Calculated properties

La<sub>5</sub>Th<sub>3</sub>Ge<sub>6</sub> [P1], (1 0 -1) surface plane by r²SCAN -> surface energy γ 1.0 J m-2